First-principles data

ωB97X-D3(BJ) run on the transition state of the gas-phase protolysis Ni(CH2CHCH2)Cp + CH3OH → Ni(CH3O)Cp + CH3CHCH2, triplet path finished: magnitude of the imaginary frequency = 1372 cm-1, total Hirshfeld charge on the first reactant's atoms = 0.04 e, net spin population on the first reactant's atoms = 1.89
ωB97X-D3(BJ) run on transition state of the gas-phase oxidative addition Ru(C2H5)Cp(CO) + HI → RuH(C2H5)CpI(CO), singlet pathway finished: magnitude of the imaginary frequency = 719 cm-1, total Hirshfeld charge on the first reactant's atoms = -0.17 e